DFT results

WNi4P16 (C2/c) / DFT (r2SCAN) / C11: 283 GPa / C12: 78.3 GPa / C13: 72.0 GPa / C22: 237 GPa / C23: 81.4 GPa / C33: 274 GPa